(101)-oriented alpha-cristobalite SiO2 with a silanol number of 4.9 OH/nm2 (all single silanols), reaction O-H* + Ti(NEtMe)4 → O-Ti(NEtMe)3* + HNEtMe (first ligand exchange), simulation cell of area 1.63 nm² by RPBE//r2SCAN+rVV10 (remark: r2SCAN+rVV10 missed its lab check on barriers; a higher saddle may lie on the way; the saddle covers only a later part of the step) → activation barrier (from the start of the path) 0.47 eV, transition-state energy (relative to the separated reactants) 0.58 eV, overall barrier (largest rise from any state to a later one, desorption included) 0.58 eV
otherwise adsorbate-free Si0.5Ge0.5(001) 2×1 surface, epitaxially strained to Si (−2.0%), reaction CH2* → CH* + H* (decomposition of an adsorbed fragment; the group's H moves to a surface Ge atom that is bonded to its site) bridging neighbouring atoms of two dimers in one row (Si and Si), surface supercell of 2.36 nm² by HSE06-D3(BJ)//r2SCAN+rVV10 (remark: r2SCAN+rVV10 missed its lab check on barriers; a state with two lone dangling bonds may have a lower, spin-polarized form; one random arrangement of the alloy; other bonds change too; the path was followed in a higher electronic state) → activation barrier 2.49 eV
2×1-reconstructed clean Ge(001), reaction SnCl2(g) → SnCl2* (addition to dangling bonds; the Sn atom bridges the two sites) at neighbouring atoms of two dimers in one row (bare Ge and bare Ge), surface supercell of 2.56 nm² by r2SCAN+rVV10 (remark: this method missed its lab check on barriers; a barrierless path may exist; a lower path may exist; the saddle may be that of another motion) → activation barrier (from the adsorbed state) 0.53 eV, transition-state energy (relative to the separated reactants) -1.61 eV